Computed values

r2SCAN run on TlNi14Nb4Sb2 (I4/mmm) finished: energy of formation = -0.2 eV per atom